r2SCAN gives AlGa$_{4}$In$_{2}$As$_{7}$ (R3m, No. 160) a density of 5.159 g/cc, a mean nearest-neighbour distance of 2.475 angstrom, a cell length a of 4.097 angstrom, a c of 70.42 angstrom and an average As-site bond length (4 nearest neighbors) of 2.512 angstrom.
HSE06 gives InLiGeSe$_{4}$ (I$\bar{4}$, No. 82) a density of 4.587 g/cc, a mean nearest-neighbour distance of 2.435 angstrom, a cell length a of 5.808 angstrom, a c of 10.95 angstrom and an average Li-site bond length (4 nearest neighbors) of 2.607 angstrom.
In the lab, AgGaSe2 (chalcopyrite, I-42d) shows a density of 5.84 g/cm³ (X-ray). PBEsol gives silver gallium diselenide (Cm, No. 8) a density of 5.585 g/cc and a mean nearest-neighbour distance of 2.438 angstrom.
PBEsol predicts that CdTe$_{2}$O$_{5}$ (C2/c, No. 15) has a density of 5.888 g/cc, a mean nearest-neighbour distance of 1.947 angstrom, a cell length a of 8.521 angstrom, a lattice constant b of 11.32 angstrom, a c of 5.586 angstrom and a conventional unit-cell parameter β of 110.4 °.
PBEsol gives BaAuF5 (P-1) a density of 5.215 g/cc, a mean nearest-neighbour distance of 2.075 angstrom, a cell length a of 4.883 angstrom, a lattice constant b of 4.902 angstrom, a c of 6.305 angstrom and an average Ba-site bond length (6 nearest neighbors) of 2.645 angstrom.
PBEsol predicts that In$_{2}$Ge$_{2}$Te$_{7}$ (C2/m, No. 12) has a density of 5.351 g/cc, a mean nearest-neighbour distance of 2.792 angstrom, a cell length a of 13.57 angstrom, a c of 8.584 angstrom, a conventional unit-cell parameter β of 127.8 ° and an avg. 1NN shell distance (Te site) of 2.846 angstrom.
r2SCAN predicts that Al$_{2}$SbBi (R$\bar{3}$m, No. 166) has a density of 6.451 g/cc, a mean nearest-neighbour distance of 2.882 angstrom, a cell length a of 4.078 angstrom, a c of 20.62 angstrom and an average Al-site bond length (6 nearest neighbors) of 2.917 angstrom.
PBEsol gives Al$_{2}$ScY$_{5}$O$_{2}$ (Amm2, No. 38) a density of 4.726 g/cc, a mean nearest-neighbour distance of 2.483 angstrom, a cell length a of 9.249 angstrom, a lattice constant b of 3.546 angstrom, a c of 12.33 angstrom and an average Al-site bond length (8 nearest neighbors) of 3.048 angstrom.
r2SCAN predicts that MnNa$_{2}$TeO$_{6}$ (R3, No. 146) (AFM, alternating (10$\bar{1}$0) planes) has a density of 4.532 g/cc and a mean nearest-neighbour distance of 1.984 angstrom.
PBEsol predicts that C4SO7 (R3) has a density of 2.284 g/cc, a mean nearest-neighbour distance of 1.330 angstrom, a cell length a of 5.565 angstrom, a c of 15.62 angstrom and an average C-site bond length (7 nearest neighbors) of 2.049 angstrom.
r2SCAN gives Sc$_{3}$PTe$_{2}$ (C2/c, No. 15) a density of 5.008 g/cc, a mean nearest-neighbour distance of 2.737 angstrom, a cell length a of 7.120 angstrom, a lattice constant b of 12.05 angstrom, a c of 6.924 angstrom and a conventional unit-cell parameter β of 109.9 °.
r2SCAN gives Hf$_{2}$CN (P4/mmm, No. 123) a density of 13.31 g/cc and a mean nearest-neighbour distance of 2.280 angstrom.
HSE06 gives ScTaO4 (Pnc2) a density of 6.878 g/cc and a mean nearest-neighbour distance of 1.950 angstrom.
r2SCAN+rVV10 gives Ta$_{2}$NiH$_{12}$ (P$\bar{1}$, No. 2) a density of 7.801 g/cc, a mean nearest-neighbour distance of 1.700 angstrom, a cell length a of 3.730 angstrom, a lattice constant b of 3.947 angstrom, a c of 7.012 angstrom and an avg. 1NN shell distance (H site) of 1.704 angstrom.
r2SCAN gives TaAuCu (P4/nmm) a density of 15.40 g/cc, a mean nearest-neighbour distance of 2.732 angstrom, a cell length a of 2.796 angstrom, a c of 12.18 angstrom and an average Au-site bond length (12 nearest neighbors) of 2.845 angstrom.
r2SCAN gives Ni$_{3}$GeS$_{4}$ (Amm2, No. 38) a density of 4.711 g/cc and a mean nearest-neighbour distance of 2.183 angstrom.
PBEsol predicts that MnPtNi2 (P4/mmm) has a density of 12.59 g/cc, a mean nearest-neighbour distance of 2.577 angstrom, a cell length a of 3.649 angstrom, a c of 3.641 angstrom and an average Ni-site bond length (12 nearest neighbors) of 2.578 angstrom.
r2SCAN gives Ga$_{7}$Ti (Fm$\bar{3}$m, No. 225) (biaxially strained by -1% in the (001) plane) a density of 6.768 g/cc, a mean nearest-neighbour distance of 2.833 angstrom, a smallest first-neighbour distance of gallium of 2.833 angstrom, a longest center-to-vertex distance in the Ga coordination polyhedron of 2.865 angstrom and a lattice strain Δd/d$_{0}$ of the (001) planes of 1.227 %.
r2SCAN predicts that Mo$_{4}$RuNb (Cmmm, No. 65) has a density of 10.21 g/cc, a mean nearest-neighbour distance of 2.708 angstrom, a cell length a of 4.458 angstrom, a lattice constant b of 9.467 angstrom, a c of 4.454 angstrom and an average Ru-site bond length (8 nearest neighbors) of 2.752 angstrom.
r2SCAN gives Pb$_{2}$Al$_{6}$Mn (P$\bar{6}$2m, No. 189) a density of 5.886 g/cc, a mean nearest-neighbour distance of 2.561 angstrom, a cell length a of 7.351 angstrom, a c of 3.805 angstrom and an average Pb-site bond length (9 nearest neighbors) of 3.065 angstrom.
PBEsol gives LiZrNO (Pmmn) a density of 4.941 g/cc, a mean nearest-neighbour distance of 2.142 angstrom, a cell length a of 3.200 angstrom, a lattice constant b of 4.302 angstrom, a c of 6.258 angstrom and an average Zr-site bond length (6 nearest neighbors) of 2.167 angstrom.
r2SCAN+rVV10 gives GeSc$_{4}$Se$_{7}$ (P$\bar{3}$m1, No. 164) a density of 4.650 g/cc, a mean nearest-neighbour distance of 2.672 angstrom, a cell length a of 3.881 angstrom, a c of 22.05 angstrom and an average Sc-site bond length (6 nearest neighbors) of 2.733 angstrom.
PBEsol gives IrMoTaMn (P4/nmm, No. 129) a density of 14.71 g/cc and a mean nearest-neighbour distance of 2.639 angstrom.
r2SCAN predicts that PdPtNi2Si4 (P1) (P1 order with 67% unlike pairs) has a density of 8.198 g/cc, a mean nearest-neighbour distance of 2.328 angstrom, a cell length a of 6.346 angstrom, a lattice constant b of 6.795 angstrom and a c of 8.667 angstrom.
r2SCAN+D3(BJ) predicts that Sn$_{2}$NbSe$_{3}$S$_{3}$ (R3, No. 146) has a density of 5.030 g/cc, a mean nearest-neighbour distance of 2.531 angstrom, a cell length a of 6.503 angstrom, a c of 17.94 angstrom and an average Nb-site bond length (6 nearest neighbors) of 2.552 angstrom.
r2SCAN predicts that In3GaN3Sb (Amm2) has a density of 6.448 g/cc, a mean nearest-neighbour distance of 2.155 angstrom, a cell length a of 3.673 angstrom, a lattice constant b of 7.515 angstrom, a c of 10.78 angstrom and an average N-site bond length (4 nearest neighbors) of 2.211 angstrom.
In experiments on Bi2S3 (Pnma), the density is 6.73 g/cm³. r2SCAN gives bismuth trisulfide (P31c, No. 159) a density of 6.390 g/cc, a mean nearest-neighbour distance of 2.570 angstrom, a cell length a of 9.300 angstrom, a c of 7.134 angstrom and an average S-site bond length (3 nearest neighbors) of 2.753 angstrom.
PBEsol gives Mn2AlGaN (P4/mmm) a density of 6.348 g/cc, a mean nearest-neighbour distance of 2.079 angstrom, a cell length a of 3.917 angstrom, a c of 3.761 angstrom and an average Al-site bond length (2 nearest neighbors) of 1.881 angstrom.
r2SCAN gives Ta4Al (Fmmm) a density of 14.16 g/cc, a mean nearest-neighbour distance of 2.807 angstrom, a cell length a of 3.396 angstrom, a lattice constant b of 4.545 angstrom, a c of 22.82 angstrom and an average Ta-site bond length (14 nearest neighbors) of 3.036 angstrom.
r2SCAN predicts that TaAuGa2 (P4/mmm) has a density of 13.28 g/cc, a mean nearest-neighbour distance of 2.800 angstrom, a cell length a of 4.144 angstrom, a c of 3.768 angstrom and an average Au-site bond length (12 nearest neighbors) of 2.844 angstrom.
PBEsol gives AgCo$_{4}$Ru$_{3}$ (Cm, No. 8) a density of 10.86 g/cc, a mean nearest-neighbour distance of 2.473 angstrom, a cell length a of 9.660 angstrom, a lattice constant b of 2.646 angstrom, a c of 8.889 angstrom and a conventional unit-cell parameter β of 119.5 °.
r2SCAN predicts that Ni$_{2}$IrGe$_{4}$ (R$\bar{3}$m, No. 166) has a density of 9.415 g/cc, a mean nearest-neighbour distance of 2.437 angstrom, a cell length a of 3.774 angstrom, a c of 25.75 angstrom and an average Ir-site bond length (8 nearest neighbors) of 2.539 angstrom.